{"formula": "OH-functionalized amorphous SiO2 at 4.1 OH/nm²", "case": "etch step (*O)2SiF2 + Cl2(g) → (*O)SiClF2 + *OCl (Cl2 breaking the Si-O back bond; once the site has reacted with 1 HF), at the Si atom initially bonded to two F (1.57, 1.58 Å) and two O (1.60, 1.61 Å), 1.60 Å bond cleaved, 1.45 nm² surface cell", "xc": "r2SCAN+rVV10", "remark": "this method missed its lab check on barriers; a higher saddle may lie on the way; a lower path may exist; a spin crossing wasn't calculated; one patch of a glass that a learned potential made; one site of one small amorphous model; the surface is metastable, as it has a lower form", "Ea (from the adsorbed state) [eV]": 3.13, "barrier height relative to the separated reactants [eV]": 2.66, "reverse barrier [eV]": 1.54, "Ea,overall (largest value of later-state energy minus earlier-state energy) [eV]": 3.13}
{"formula": "silicon (110) surface with one Si–H bond per top-layer atom", "case": "reaction Si-H* + Si2Cl6 → Si-Si(SiCl3)Cl2* + HCl (ligand exchange on a hydrogen-ended surface; SiCl3 = trichlorosilyl), in-plane supercell area of 1.25 nm²", "xc": "RPBE//r2SCAN+rVV10", "remark": "not checked against measurements", "activation energy Ea measured from the adsorbed state [eV]": 3.01, "ETS relative to the separated reactants [eV]": 3.35, "reverse activation energy relative to the adsorbed products [eV]": 1.85, "effective activation barrier E_eff (maximum height of any state above any preceding state, desorption included) [eV]": 3.35}
{"formula": "clean Ge(001)-(2×1) surface", "case": "reaction SiF4(g) → SiF3* + F* (dissociative adsorption; the two halves go to the two atoms of one dimer) at whichever two nearby dimer atoms give the lowest path (bare Ge and bare Ge), A = 2.56 nm² per surface cell", "xc": "HSE06-D3(BJ)//r2SCAN+rVV10", "remark": "r2SCAN+rVV10 missed its lab check on barriers", "Ea from the adsorbed state [eV]": 0.80, "transition state energy with respect to the isolated reactants [eV]": 0.44, "reverse barrier [eV]": 0.99, "overall kinetic barrier (largest cumulative energy climb between any state and a later one) [eV]": 0.80}